DFT results

hydroxylated (101) face of α-cristobalite SiO2 with 4.9 OH nm⁻² present as single silanols, band of the Hf-O stretch of O bonded to Hf and Si (mixed with the Si-O stretch of O bonded to Hf and Si; one mode per cell) at the reacting site after the step Hf-O-H* + SiH3(NiPr2) → Hf-O-SiH3* + HNiPr2 (earlier: HfCl4 binds at O-H and loses Cl as HCl, then H2O replaces the grafted group's Cl with OH, releasing HCl (three times)), A_cell = 1.6 nm²
functional: rev-vdW-DF2
remark: not checked against measurements; the product may have lower forms; less sure, as it couples to atoms that were held
surface-normal component of the infrared intensity per cell: 44 km/mol

otherwise H-covered Si(110), band of the antisymmetric deformation of CH3 bonded to Ge (2 modes per cell) at the reacting site before the step CH3* + H* → CH4(g) (at two bonded surface atoms (Ge-CH3 and Ge-H)), 1.3 nm² cell
functional: PBEsol
remark: not checked against measurements; rough, from few k-points
absolute IR intensity A per cell (E ∥ surface, both directions summed): 9.2 km/mol